First-principles data

Task: estimate the mBEEF result for lanthanum scandium oxide (LaSc2O4) [I41/amd].
Answer: density of states within about 0.4 eV of the Fermi level 0.434 states/eV per atom

Task: estimate the r²SCAN+rVV10 result for a neutral Ti-on-Pd antisite (5-fold site) in Sr2TiPd3As4 [P-4m2] (40-atom cell).
Answer: density of states within about 0.4 eV of the Fermi level 0.499 states/eV per atom

Task: estimate the r²SCAN result for a neutral O interstitial in Ca2Ir3PdGe4 [P-4m2] (30-atom cell).
Answer: density of states within about 0.4 eV of the Fermi level 0.441 states/eV per atom

Q: What does HSE give for phosphorus incorporated on the carbon sublattice in TaMoCN [P-3m1] (1 out of 8)?
A: The density of states within about 0.4 eV of the Fermi level is 0.248 states/eV per atom.

Q: What does GGA-PBEsol give for intermetallic Sc3VRu4 [P4/mmm]?
A: The density of states within about 0.4 eV of the Fermi level is 0.628 states/eV per atom.

Task: estimate the GGA-PBEsol result for a neutral vacancy on the palladium sublattice (site 3 of 4) in intermetallic Sc2HfPd9 [P4/mmm] (calculated in a cell of 24 atoms).
Answer: density of states within about 0.4 eV of the Fermi level 0.477 states/eV per atom

Q: What does GGA-PBEsol give for the neutral gold self-interstitial in lanthanum palladium gold antimonide (La2Pd4AuSb3) [P-4m2] (calculated in a cell of 30 atoms)?
A: The density of states within about 0.4 eV of the Fermi level is 0.450 states/eV per atom.

Q: What does MS1 give for tungsten incorporated on the niobium sublattice (12-fold site) in niobium selenide (Nb5Se4) [I4/m] (1 out of 15) (remark: doubtful: the average over energy may be far from the value at the Fermi level itself, and can even change the other way)?
A: The density of states within about 0.4 eV of the Fermi level is 0.532 states/eV per atom.